Computed values

rutile GeO2, share: 33.5 by HSE06's form, relaxed -> hole self-trapping energy (hybrid functional, relaxed) 0.05 eV, self-trapped hole level depth (hybrid functional, relaxed) 1.53 eV